Computed values

## H interstitial (H_i) near the interface, nitrided SiO2 on 4H-SiC polar faces, defect 1.1 Å deep in amorphous SiO2 from interface no. 1, nitridated SiO2 on the Si face of (0001) 4H-SiC, bonding to 1 C at net charge +2 and 1 Si at -1
HSE results
remark: one site in one model; one charge is only metastable; includes a wider rearrangement of the stack; this method missed its lab check; includes rebonding
vertical +2-to-+1 level measured from the valence band maximum of 4H-SiC: 1.60 eV
E_relax after vertical transition (+2 → +1): 1.86 eV
ΔQ between the relaxed geometries of charge states +2 and +1: 6.1 amu^½ Å

## V_O near the Al2O3/4H-SiC(0001) interface, 4H-SiC(0001)/a-Al2O3, Si face, interface 1, 3.4 Å into a-Al2O3, site coordinated by 3 Al
HSE results
remark: one site in one model; one charge is only metastable; includes a wider rearrangement of the stack; not converged with the cell's size; a lower structure may be missing; this method missed its lab check; includes rebonding
vertical +1-to-+2 level measured from the valence band maximum of 4H-SiC: -0.13 eV
E_relax after vertical transition (+1 → +2): 3.33 eV
ΔQ between the relaxed geometries of charge states +2 and +1: 16.7 amu^½ Å